Simulation summary

## LiHf2N3 (lithium hafnium nitride) (Cmce, no. 64)
DFT (r2SCAN) results
density-of-states mass of the electrons: 0.432 mₑ
electron mass in the lightest direction: 0.172 mₑ
electron mass in the heaviest direction: 2.597 mₑ
electrons' distance to the next band at their edge: 2.22 eV
density-of-states mass of the holes: 0.87 mₑ
hole mass in the lightest direction: 0.444 mₑ

## antiperovskite Mg3AsN
hybrid DFT (HSE06) results
magnetic moment: 0.0 μB per atom

## Sr3SiI2 (Immm, no. 71)
r²SCAN+rVV10 results
volume: 37 Å³ per atom

## ScCrB4 (Cmmm)
DFT (r2SCAN) results
largest atomic moment: 1.46 μB
magnetisation: 0.00 T
size of the spin polarisation at Fermi level: 0.0 %
lead of parallel spins over the best other order: -174 meV per magnetic atom